Simulation summary

Within r²SCAN+rVV10, one Ca adatom on free-standing monolayer 1H-MoS2 with a 21.8° pentagon-heptagon tilt boundary containing Mo-Mo bonds (where the atom settles on the sheet) is found to have an electrons lost by Ca according to Bader charge analysis of 1.52 e, a Hirshfeld spin moment of Ca of 0.00 μB, a total spin moment M_tot of 0.0 μB, a shortest Ca-S distance of 2.67 Å and a shortest Ca-Mo distance of 3.20 Å. Within r²SCAN, the F_O-Ca_Zr complex in baddeleyite (O2Zr) (charge -1, on the O site with 3 Zr at 2.05 to 2.16 Å, atom: Ca with 6 O at 2.20 to 2.39 Å and 1 F at 2.24 Å, part of the defect) is found to have a ground-state Bader charge of Ca of 1.58 e.